DFT results

Formula & Space group & Functional & Calculated E$_{g}$ [eV] \\
\hline
AuHgPb8 & C222 & LAK & 0.00 \\